r2SCAN run on amorphous ZnO-SnO2-WO3 (molar ratio 48:33:19) (remark: a learned potential made the glass) finished: static dielectric constant ε0 = 15.1
r2SCAN run on amorphous SnO2-In2O3-ZnO (14.9 mol% In2O3 and 11.5 mol% ZnO, balance SnO2) (remark: a learned potential made the glass) finished: static dielectric constant ε0 = 15.4
r2SCAN run on amorphous Zr0.84La0.16O1.35N0.38 (remark: a learned potential made the glass) finished: static dielectric constant ε0 = 25.9
r2SCAN run on amorphous SnO2-GeO2-In2O3 (molar ratio 61.1:27.8:11.1) (remark: a learned potential made the glass) finished: static dielectric constant ε0 = 13.3
r2SCAN run on amorphous SiO2-B2O3 (molar ratio 73.4:26.6) (remark: a learned potential made the glass) finished: static dielectric constant ε0 = 3.72
r2SCAN run on amorphous Sn51In29Si20 oxide (remark: a learned potential made the glass) finished: static dielectric constant ε0 = 12.5
r2SCAN run on amorphous Sn57Zn36Ga7 oxide (remark: a learned potential made the glass) finished: static dielectric constant ε0 = 14.3
r2SCAN run on amorphous HfO2-Al2O3-TiO2 (molar ratio 44.3:19.8:35.9) (remark: a learned potential made the glass) finished: static dielectric constant ε0 = 18.3